DFT results

At the r2SCAN level, ScNiGa (space group Pnma) shows a plasma frequency of 4.13 eV, an RMS Fermi velocity of 4.18 ×10⁵ m/s, an interconnect figure of merit ρλ of 12.7 ×10⁻¹⁶ Ω m², a minimum unscreened plasma frequency of 2.97 eV, a ħω_p (max) of 4.87 eV and a ρ_0λ along the best axis of 9.57 ×10⁻¹⁶ Ω m². At the r2SCAN level, HoRhSn (space group P-62m, no. 189) shows a plasma frequency of 3.31 eV, an RMS Fermi velocity of 4.11 ×10⁵ m/s, an interconnect figure of merit ρλ of 20.8 ×10⁻¹⁶ Ω m², a minimum unscreened plasma frequency of 2.80 eV, a ħω_p (max) of 4.15 eV and a ρ_0λ along the best axis of 13.3 ×10⁻¹⁶ Ω m². According to r2SCAN, Zr4CoSi (space group I422, no. 97) has a plasma frequency of 1.59 eV, an RMS Fermi velocity of 1.71 ×10⁵ m/s, an interconnect figure of merit ρλ of 38.5 ×10⁻¹⁶ Ω m², a minimum unscreened plasma frequency of 1.35 eV, a ħω_p (max) of 1.98 eV and a ρ_0λ along the best axis of 27.1 ×10⁻¹⁶ Ω m². According to r2SCAN, ErCuP2 (space group Pnma, no. 62) has a plasma frequency of 2.82 eV, an RMS Fermi velocity of 6.68 ×10⁵ m/s, an interconnect figure of merit ρλ of 44.1 ×10⁻¹⁶ Ω m², a minimum unscreened plasma frequency of 1.06 eV, a ħω_p (max) of 3.96 eV and a ρ_0λ along the best axis of 24.6 ×10⁻¹⁶ Ω m². According to r2SCAN, Ti2Ir2GaAl (space group P-6m2, no. 187) has a plasma frequency of 4.28 eV, an RMS Fermi velocity of 5.25 ×10⁵ m/s, an interconnect figure of merit ρλ of 15.2 ×10⁻¹⁶ Ω m², a minimum unscreened plasma frequency of 4.17 eV, a ħω_p (max) of 4.34 eV and a ρ_0λ along the best axis of 14.6 ×10⁻¹⁶ Ω m². At the r2SCAN level, Ti4C2PS (space group P-6m2) shows a plasma frequency of 3.57 eV, an RMS Fermi velocity of 3.96 ×10⁵ m/s, an interconnect figure of merit ρλ of 15.8 ×10⁻¹⁶ Ω m², a minimum unscreened plasma frequency of 2.82 eV, a ħω_p (max) of 3.88 eV and a ρ_0λ along the best axis of 13.3 ×10⁻¹⁶ Ω m². According to r2SCAN, Mn2Rh3Si (space group Cmmm) has a plasma frequency of 3.67 eV, an RMS Fermi velocity of 5.59 ×10⁵ m/s, an interconnect figure of merit ρλ of 22.1 ×10⁻¹⁶ Ω m², a minimum unscreened plasma frequency of 2.96 eV, a ħω_p (max) of 4.05 eV and a ρ_0λ along the best axis of 18.3 ×10⁻¹⁶ Ω m². According to r2SCAN, Zr6GaBi2 (space group P-62m, no. 189) has a plasma frequency of 1.85 eV, an RMS Fermi velocity of 2.93 ×10⁵ m/s, an interconnect figure of merit ρλ of 45.3 ×10⁻¹⁶ Ω m², a minimum unscreened plasma frequency of 1.33 eV, a ħω_p (max) of 2.60 eV and a ρ_0λ along the best axis of 24.1 ×10⁻¹⁶ Ω m².